PET-OMAD-S (machine-learned potential) gives hexagonal CuSrAs [P6₃/mmc] a VRH shear modulus G of 40.97 GPa, a Young's modulus (Voigt–Reuss–Hill average) of 100.0 GPa, a C11 of 140.2 GPa, a C12 of 36.36 GPa, a C13 of 31.92 GPa and a C33 of 77.69 GPa.

TASK predicts that rhombohedral Al₂Ga₃N₃Sb₂ [R3m] (remark: doubtful) has a density of states within about 0.2 eV of the Fermi energy of 0.186 states/eV per atom.

OFR2 gives cubic ZnMnIn₂F₆ [Fm3̄m] (-1% (110) biaxial strain) a total magnetic moment per atom of 0.50 μ_B/atom.

DFT-PBEsol predicts that rhombohedral TaAg₃S₃Se [R3m] has an orientationally averaged refractive index in the long-wavelength limit of 2.292 and a birefringence (ne − no) of -0.031.

DFT-r2SCAN predicts that tetragonal Au₅Y [P4/mmm] has a product of resistivity and electron mean free path along the c direction of 12.57 10⁻¹⁶ Ω m².

MACE-MPA-0 (machine-learned potential) predicts that cubic AlW₆Ge [Pm3̄] has a B0 of 321 GPa.

PBEsol+D3 gives In3GaSe2S2 [R3m] (remark: without LO-TO splitting) a top zone-centre optical mode of 295 cm-1.

DFT-r2SCAN predicts that orthorhombic AgNaTe [Cmme] (remark: doubtful: it relaxed to a cell whose proportions differ from the given one's by over 8%) has a calculated smallest direct gap of 2.715 eV.

DFT-r2SCAN gives monoclinic Sr₂CP₂ClBr [Cm] (remark: without LO-TO splitting) a top zone-centre optical mode of 1303 cm-1.

PET-OMat-S (machine-learned potential) gives tetragonal AlGa₂P₂As [I4̄m2] a min. optical phonon freq. at Γ (imag. as negative) of 81.75 cm-1, an average lattice thermal conductivity at 300 K of 25.20 W/(m·K), a phonon thermal conductivity perpendicular to the c-axis at 300 K of 28.16 W/(m·K) and a Tr(κL)/3 at 300 K with zero isotopic mass variance of 25.58 W/(m·K).

DFT-r2SCAN gives orthorhombic Sn₃Si₆C [Imm2] (at p = 1 GPa) (remark: without LO-TO splitting) a top zone-centre optical mode of 497 cm-1.

WC predicts that C15 ZrCo2 [Fd-3m] (-0.8% uniaxial strain along [001]) has a density of states within about 0.2 eV of the Fermi energy of 1.260 states/eV per atom.